Computed values

crystal & space group & theory & result \\
\hline
Ba2Pd6BSb & R-3m & DFT-r2SCAN & NN Pd–B separation 2.12 angstrom; NN Pd–Sb separation 2.73 angstrom; NN Ba–Pd separation 3.22 angstrom \\
C24H20N6O2 & P-1 & r2SCAN+rVV10 & NN H–O separation 1.00 angstrom; NN C–H separation 1.08 angstrom; NN C–N separation 1.33 angstrom; NN C–O separation 1.36 angstrom; nearest-neighbour spacing d(C–C) 1.38 angstrom \\
Fr2KVF6 & R-3m & r2SCAN+U & NN V–F separation 1.96 angstrom; NN K–F separation 2.62 angstrom; NN Fr–F separation 3.24 angstrom \\
CoPd3Pt4 & I4/mmm & DFT-r2SCAN & NN Co–Pt separation 2.72 angstrom; NN Pd–Pt separation 2.72 angstrom; nearest-neighbour spacing d(Pd–Pd) 2.74 angstrom \\